Calculated properties

[transition-state theory on r2SCAN+rVV10] amorphous InGaZnO₄ with 6.9×10¹⁴ OH/cm², HfCl4 adsorbed on a full inhibitor layer of butanethiol (bound by BuSH + OH* → C4H9S* + H2O; 5.2 per nm²), less one molecule per cell,, 1.16 nm² supercell, gas pressure 10 Pa (remark: not checked against measurements; one patch of a glass that a learned potential made; the slab has a lower form; with estimated vibrations): log10 of the equilibrium fractional coverage by the intact molecule, ignoring reactions (250 °C) = -5.5